Computed values

- GaIn₆Ca (P4/mmm): r2SCAN meta-GGA cell parameter a 6.823 Å, unit-cell edge length c 4.353 Å
- Sn₃Mg₄Ca (P4/mmm): r2SCAN meta-GGA cell parameter a 4.730 Å, unit-cell edge length c 9.496 Å
- YCaO₂Cl (C2/m), substitutional iodine on the chlorine site, substituted fraction x = 1/6: HSE06 hybrid DFT cell parameter a 12.14 Å, b-axis length 3.995 Å, unit-cell edge length c 8.090 Å, d_avg (doped site to nearest atom) 2.975 Å, lattice volume change on a per-atom basis 2.445 %
- InAl4P3Sb2 (Cm), C substituting for P (site 3 of 3), 1 in 9: r2SCAN meta-GGA cell parameter a 13.44 Å, b-axis length 4.008 Å, unit-cell edge length c 10.05 Å, mean dopant–neighbour distance over the 4 closest atoms 2.007 Å, lattice volume change on a per-atom basis -3.784 %